Within r2SCAN meta-GGA, cubic PTb (Fm-3m, no. 225) is found to have an average Bader volume per Tb atom of 16.7 Å3 and an average Bader volume per P atom of 29.5 Å3.

Within r2SCAN meta-GGA, Ag2Ga6Al (P-6m2) is found to have a calculated VBM–CBM gap of 0.00 eV.

Within r2SCAN meta-GGA, cubic BrNbS (F-43m, no. 216) is found to have a Nb 4d orbital occupancy per atom of 4.0, a niobium 4d band centre (filled states only, valence band top at zero) of -2.90 eV, a S 3p orbital occupancy per atom of 4.3, a sulfur 3p band centre (filled states only, valence band top at zero) of -3.68 eV, a Br 4p orbital occupancy per atom of 5.3 and a bromine 4p band centre (filled states only, valence band top at zero) of -3.97 eV.

rhombohedral Co2IrPt (R-3m, no. 166) was studied in r2SCAN meta-GGA, where its density of states at the Fermi level equals 1.01 per eV per atom.

tetragonal Ag2O4Zn (I41/a, no. 88) was studied in r2SCAN shifted to the HSE06 gap, where its ordinary-ray index of refraction at a wavelength of 589 nm equals 3.44 and its refractive index along the c axis at 589 nm equals 3.56.

monoclinic Cu3Nb2O12Ti2 (C2/m, no. 12) was studied in r2SCAN meta-GGA, where its electron effective mass for density of states calculations equals 2.8 m0, its N_c at room temperature equals 1.2e+20 cm^-3, its energy of the next same-spin conduction band above the lowest conduction band equals 0.12 eV, its valence-band hole effective mass equals 2.7 m0, its hole density-of-states effective mass equals 3.5 m0 and its 300 K effective density of valence-band states N_V equals 1.6e+20 cm^-3.

Within r2SCAN meta-GGA, monoclinic GaNi5 (C2/m, no. 12) is found to have a nearest-neighbour spacing d(Ni–Ni) of 2.45 Å and a Ni–Ga nearest-neighbor distance of 2.48 Å.

monoclinic In2K2O5Rb4 (C2/m, no. 12) was studied in r2SCAN meta-GGA, where its Rb 4p orbital occupancy per atom equals 5.9, its rubidium 4p band centre (filled states only, valence band top at zero) equals -11.17 eV, its K 3p orbital occupancy per atom equals 5.9, its potassium 3p band centre (filled states only, valence band top at zero) equals -13.81 eV, its In 5s orbital occupancy per atom equals 0.8 and its indium 5s band centre (filled states only, valence band top at zero) equals -4.46 eV.

Within r2SCAN meta-GGA, K2LiNbO4 (C2/m) is found to have an effective mass of holes in the b direction of 17 m0, a hole effective mass at 9° from the normal to the ab plane of 20 m0 and a hole effective mass at 9° from the a axis of 36 m0.

Within r2SCAN meta-GGA, monoclinic C4NbTa2Ti (P2/m, no. 10) is found to have a reflectance (λ = 450 nm) of 31 %, a reflectance (λ = 550 nm) of 35 %, a reflectance (λ = 633 nm) of 45 % and a reflectance (λ = 650 nm) of 47 %.

tetragonal Al3As2CuSe2 (P-4m2, no. 115) was studied in r2SCAN shifted to the HSE06 gap, where its static refractive index n(0) equals 2.66, its optical dielectric constant equals 7.06, its n(589 nm) equals 2.91, its long-wavelength birefringence equals 0.039, its birefringence value (Δn) at λ = 589 nm equals 0.012 and its optical absorption edge at 1 μm⁻¹ (direct transitions only) equals 2.24 eV.

monoclinic BeGe2NiO6 (C2/c, no. 15) was studied in r2SCAN+U, where its O 2p orbital occupancy per atom equals 5.1 and its oxygen 2p band centre (filled states only, valence band top at zero) equals -2.88 eV.

Within r2SCAN meta-GGA, tetragonal CaGa2PdZn (I-4m2, no. 119) is found to have a formation energy per atom of -0.56 eV/atom.

Within r2SCAN meta-GGA, tetragonal IrNi2Ta (P4/mmm, no. 123) is found to have an average Bader charge of Ta of 1.53 e, an average Bader charge of Ni of -0.21 e and an average Bader charge of Ir of -1.11 e.

monoclinic LaRhSn (C2/m, no. 12) was studied in r2SCAN meta-GGA, where its DOS(E_F) (with SOC) equals 0.33 per eV per atom.

Within r2SCAN meta-GGA, CeAu2In (Fm-3m) is found to have a B_0 of 85 GPa.